First-principles data

r2SCANh run on Th₄PNAs₂O₂ [Pm] (remark: doubtful: it includes the strain energy of another functional's geometry) finished: energy of mixing from Th2NAsO and Th2PAsO in the P2/m structure = 65.23 meV/atom